- Hf$_6$CN [P312]: HSE06 hybrid DFT (remark: doubtful: it includes the strain energy of another functional's geometry) formation energy -0.8 eV/atom
- NiIn$_3$AuAg [I4/mmm]: optPBE-vdW (remark: doubtful: it includes the strain energy of another functional's geometry) formation energy 0.0 eV/atom
- Hf4SnGe [P4/mcc], (101) surface, 6.3 Å film: optPBE-vdW work function 3.8 eV
- Nb2GaC MAX phase [P63/mmc], Ge substituting for C, 1 in 8: r2SCAN-L density of states within about 0.4 eV of the Fermi level 0.467 states/eV per atom
- Li2SrAsH [Cmcm], (100) surface, 6.3 Å film: HSE06 hybrid DFT ionization potential 4.2 eV
- (100) LaRhGeO surface [P4/nmm], slab thickness = 6.2 Å: MACE-MPA-0 (machine-learned potential) surface energy 1.2 J/m2
- ScHfSb [P4/nmm], In-on-Sb substitution (In$_{\mathrm{Sb}}$), 1 out of 8: N12 density of states within about 0.4 eV of the Fermi level 0.814 states/eV per atom
- (110) Li$_2$CdGe surface [Fm-3m], slab thickness = 4.5 Å: r2SCAN+rVV10 density of states within about 0.2 eV of the Fermi level 0.277 states/eV per atom
- TaMoS$_2$Se$_2$ [Pmc2$_1$], 2D slab, 4 ML: HSE06+D3(BJ) density of states within about 0.2 eV of the Fermi level 0.315 states/eV per atom
- LaSc$_2$BiO$_6$ [Pmm2], neutral vacant Sc site (Va$_{\mathrm{Sc}}$), simulation box of 30 atoms: DD-r2SCANH calculated widest gap near the Fermi level 3.689 eV, calculated gap between filled and empty levels 3.689 eV, net spin moment of the cell 1 μB, largest spin moment on one atom 0.561 μB
- RhTeBr [P2$_1$/m], 2D slab, number of layers: 1: HSE12s electron affinity 5.3 eV
- FeIr$_2$Rh [I4/mmm]: r2SCAN+rVV10 formation energy -0.1 eV/atom
- BaPtAuAsSb [P4/nmm]: DFT (PBEsol) volume 23 Å³/atom
- Hf$_2$ZrNbN$_3$ [R3m]: r2SCAN+rVV10+SOC density of states within about 0.2 eV of the Fermi level 0.425 states/eV per atom
- Cu$_3$AsS$_4$ [P-43m], Co-on-Cu substitution (Co$_{\mathrm{Cu}}$), 1 out of 12: BEEF-vdW (remark: doubtful: it includes the strain energy of another functional's geometry) substitution energy 0.1 eV
- Zr$_4$Mn [I4/m]: HSE06 hybrid DFT calculated band gap 0.0 eV
- Ag3CuIn [Pnma], (100) surface, 10.5 Å film: PET-OMAD-S (machine-learned potential) surface energy 1.2 J/m2
- Nb$_3$C$_2$ [R-3c]: DFT (PBEsol) volume 13 Å³/atom
- Ba$_2$LaZrO$_6$ [C2/m], neutral La-on-Ba antisite defect (La$_{\mathrm{Ba}}$), 30-atom supercell, elemental reference states: MACE-MPA-0 (machine-learned potential) formation energy -4.3 eV
- (10-10) RbAgF$_2$ surface [R-3m], slab thickness = 3.5 Å: DFT (PBEsol) mean distance to the nearest neighbour 2.138 Å, distance between the film's outermost nuclei 5.322 Å, shortest distance between two atoms 2.005 Å
- (001) Au$_5$Zn$_2$Al$_2$ surface [C2/m], slab thickness = 20.7 Å: HSE12s (remark: doubtful: it includes the strain energy of another functional's geometry) surface energy 0.7 J/m2
- InBiS$_2$, film, in (100) orientation,, about 12 Å thick, orientation given in the ordered crystal's axes, with oxygen in place of the outermost sulfur: DFT (PBEsol) (remark: doubtful) work function 4.2 eV
- ordered GaP$_{0.375}$As$_{0.625}$ [R3m], neutral vacant As site (Va$_{\mathrm{As}}$) (site 3 of 5), 48-atom supercell, elemental reference states: MACE-MPA-0 (machine-learned potential) formation energy 2.6 eV
- HfPd$_5$Cu$_2$ [C2/m], neutral Pd-on-Cu antisite defect (Pd$_{\mathrm{Cu}}$), simulation box of 32 atoms: DFT (PBEsol) density of states within about 0.4 eV of the Fermi level 0.380 states/eV per atom